reaction cyclo[C(CH(CH3)2)CHCHC(CH3)(O)CHCH]* → cymene* + O* on Ru(10-11), cymene: p-cymene by harmonic transition-state theory on RPBE//rev-vdW-DF2 → log10 of the forward rate constant in s⁻¹ (200 °C) 9.0, log10 of the forward rate constant in s⁻¹ (300 °C) 9.7, log10 of the forward rate constant in s⁻¹ (400 °C) 10.2, log10 of the backward rate constant in s⁻¹ (300 °C, per site at unit coverages) -1.1